Simulation summary

At the HSE06 hybrid DFT level, Ag$_{In}$ in bixbyite In$_2$O$_3$ (Ia$\bar{3}$, #206) (charge +1, spin 1/2, on the In site with 6 O at a mean 2.18 Å, about Ci symmetry, nucleus: In with 6 O at 2.11 to 2.22 Å, 3.84 Å from the atom with the most spin, mean of 2 alike) shows an indium-115 quadrupole coupling constant eQV_zz/h of -135 MHz, an asymmetry parameter of the electric-field-gradient (EFG) tensor of 0.23 and a net spin within the atom's Voronoi cell of 0.000 electrons.